amorphous InGaZnO4 (a-InGaZnO4), H atom (neighbours Zn at 1.76 Å (which has 4 O); nearest O at 2.40 and 2.43 Å) with the most spin in its sphere at interstitial H (charge 0; as H on metal; nearest metals Zn at 1.8 Å, Zn at 2.4 Å, Ga at 2.4 Å, In at 2.5 Å and In at 2.9 Å)
functional: LAK on r2SCAN geometries
remark: a learned potential made the glass; this form is never the stable one in HSE06
spin-up minus spin-down s-electron count in the atomic PAW sphere: 0.237 electrons